According to HSE06, CdMg₅S₆ in C2/m, #12 has a mean distance from the Mg site to its 6 nearest neighbours of 2.611 Å. At the r²SCAN level, Mg₄O₃F₂ in C2/m, #12 shows a mean distance from the Mg site to its 6 nearest neighbours of 2.075 Å. According to HSE06, Mg₂Pb₂SeSTe₂ in Pm, #6 has a mean distance from the Mg site to its 6 nearest neighbours of 2.882 Å. At the r²SCAN level, MgSrBa₂S₄ in P2/m, #10 shows a mean distance from the Mg site to its 6 nearest neighbours of 2.849 Å. At the r²SCAN level, SnMgPb₂Se₄ in P2/m, #10 shows a mean distance from the Mg site to its 6 nearest neighbours of 2.853 Å. At the PBEsol level, MgCa₃BaTe₅ in Cm, #8 shows a mean distance from the Mg site to its 6 nearest neighbours of 3.052 Å. At the r²SCAN level, Sr5MgO6 in C2/m shows a mean distance from the Mg site to its 6 nearest neighbours of 2.361 Å. At the r²SCAN level, ThMgRb₂Se₄ in P2/m, #10 shows a mean distance from the Mg site to its 6 nearest neighbours of 2.864 Å.